Compound & Case & Method & Remark & Defect level (0/-1) above E$_{V}$ of 4H-SiC [eV] & E$_{C}$ − E(0/-1) for 4H-SiC [eV] & (0/-1) charge transition level above the a-SiO$_{2}$ VBM [eV] & E$_{CBM}$(a-SiO$_{2}$) − ε(0/-1) [eV] \\
\hline
interstitial C near the interface of nitrided SiO2 on 4H-SiC(11-20) & 0.9 Å into the amorphous SiO2 from interface 2, bonded to 1 N at charge +2, bonded to 1 H + 1 O + 2 Si at charge -2 & HSE06 & one site in one model; the defect moves or rebonds away from this site; this method missed its lab check & 2.92 & 0.22 & 5.51 & 1.96 \\